DFT results

single gas-phase pair of neutral C and Cu atoms, lowest state found, φ defined by V(r) = (Z_1Z_2e²/4πε_0r)φ(r) by scalar-relativistic r2SCAN (remark: not checked against measurements) → screening function Φ(R = 0.9 Å) 0.0120, screening function Φ(R = 1 Å) 0.00764, screening function Φ(R = 1.1 Å) 0.00451, screening function Φ(R = 1.2 Å) 0.00225, screening function Φ(R = 1.3 Å) 0.000639, screening function Φ(R = 1.4 Å) -0.000464
substitutional N at the O site in a-InGaZnO with In:Ga:Zn = 1:3:2, original O-site coordination: Ga, Zn and In at 1.84, 1.89 and 2.16 Å, respectively by DFT (r2SCAN) (remark: a learned potential made the glass; not checked against measurements, and a related check on crystals missed; a single hole may be bound too weakly; one site in one model; may include the glass's own relaxation) → correlation energy U including structural relaxation 0.82 eV
C1 Pb1 Sc3 in Pm-3m, No. 221, cell and coordinates from the r²SCAN meta-GGA by HSE06 + Boltzmann transport with a constant relaxation time (remark: the same calculation in r2SCAN missed its lab check on Hall coefficients for a constant mean free path) → ordinary RH at 295 K (low-field limit, negative if electron-like) -4.35 ×10⁻¹⁰ m³/C
Mo3Si in Pm-3n, W on Si's site by DFT-PBEsol (remark: not checked against measurements) → E_f − E_f,min for W sites, Mo-rich limit bounded by zero native defect formation energy 0.00 eV, E_f − E_f,min for W sites, Si-rich limit bounded by zero native defect formation energy 3.36 eV, formation energy above that of the most favorable W site, for chemical potentials at the middle of their allowed range 1.50 eV
the gas-phase dissociation MoH(CO)3 → MoH(CO)2 + CO by B2GP-PLYP-D3(BJ)//ωB97X-D3(BJ) (remark: not checked against measurements) → bond dissociation energy at 0 K 1.55 eV
amorphous Ga2O3, O atom (neighbours Ga at 1.88 Å (which has 5 O), Ga at 1.91 Å (3 O), Ga at 2.02 Å (5 O); 2.14 Å from the defect) at an O vacancy (charge +1; the missing O was bonded to 3 Ga; nearest metals Ga at 1.7 Å, Ga at 2.1 Å, Ga at 2.4 Å, Ga at 2.6 Å and Ga at 3.3 Å) by HSE06 on r2SCAN geometries (remark: not checked against measurements; a learned potential made the glass; this form is never the stable one in HSE06) → isotropic hyperfine interaction constant of the ¹⁷O nucleus -51.8 MHz, oxygen-17 principal hyperfine parameter A of smallest magnitude -38.7 MHz, ¹⁷O hyperfine principal value (intermediate in magnitude) -39.2 MHz, largest-magnitude principal value of the ¹⁷O hyperfine tensor -77.6 MHz
Cu (fcc) sigma-3 (112)[1-10] symmetric tilt grain boundary containing Zr, solute coverage of one atom per 0.63 nm² by RPBE (remark: only its sign in r2SCAN was checked against measurements) → Δ(2γ_int) per solute atom in the Rice-Wang model, solute at its most stable site on either fracture surface (negative = embrittling) 0.38 eV
SiO2 (amorphous) on Ga2O3(-201) (β phase), O atom (bonded to 2 Si at 1.60 Å with an angle of 140°; 6.0 Å into the amorphous SiO2 from the interface) in a stack by HSE06 ΔSCF (remark: atoms' shifts narrowly missed their lab check; one small model of the interface; includes this model's interface dipole) → O 1s binding energy shift with respect to the average peak position within the β-Ga2O3 1.27 eV